Calculated properties

KRbNa2S2 [P4mm]
functional: SOGGA11
electron effective mass: 0.36 mₑ

AlCuMo [P4/nmm]
functional: r²SCAN
cell volume per atom: 14.0 Å³/atom

ErPtSb [F-43m]
functional: r²SCAN
computed band gap E_g: 0.00 eV

Na3SbSe4 [I-42m]
functional: r²SCAN
remark: doubtful: two programs disagree under PBEsol
length of lattice vector c: 11.90 Å